Computed values

| Compound | Space group | Method | Result |
|---|---|---|---|
| TiKIO6 | P312 | GGA-PBE | net moment 0.00 μB/atom |
| PtThGe | P63mc | GGA-PBE | volume 22.0 Å³/atom |